First-principles data

With r2SCAN+rVV10, we obtain for W(110) + 10.6 I/nm² (adsorbed on the bare surface) (cell area 0.85 nm²) (remark: a rebuilt layer, which a real surface needn't reach; from a provisional projection) a baseline mean ICOHP per surviving W–W back bond, prior to modification, surface W that goes on to bond 1 added I of -2.60 eV and a final-state average ICOHP of the unbroken back bonds to W of surface W atoms having 1 added I neighbors of -2.51 eV.